Calculations on orthorhombic IrMnP (space group Pnma, #62) with PBE yield a mass density of 11.41 g/cm³, an energy relative to competing phases of 77 meV per atom, a cohesive energy E_c of 5.36 eV per atom and an electronic density of states at the Fermi level N(E_F) of 0.26 per eV per atom.
With r²SCAN+rVV10, we obtain for trigonal ThNaKF6 (space group P-3, #147) a mass density of 5.15 g/cm³, an energy relative to competing phases of -4 meV per atom and a cohesive energy E_c of 5.43 eV per atom. Experiment gives it a density of 4.987 g/cm³ (X-ray density, X-ray diffraction).